DFT results

According to r2SCAN+D4, triclinic LiOH·3H₂O (P1, triclinic) has a density of 1.60 g/cm³.